Formula; Space group; Case; Functional; Hole mass (harmonic mean over directions) [m_e]
ZnCd2Se3; I-4m2; -; DFT (PBE); 0.160
TiSiC2; P3m1; on the lattice of ZrSiC2; DFT (PBEsol); 0.687